First-principles data

* monoclinic Cl6 Rb1 V1 (010) (No. 12), film thickness 13.8 Å: r²SCAN computed band gap Eg 1.07 eV
* monoclinic Au5 In2 (001) (No. 15), film thickness 11.3 Å: GGA-PBEsol work function Φ 4.48 eV
* TaNb2Se3 (R32): r²SCAN θD from the mean sound velocity 380.9 K
* tetragonal Ba1 Fe2 Si2 (No. 139): GGA-PBEsol computed band gap Eg 0.00 eV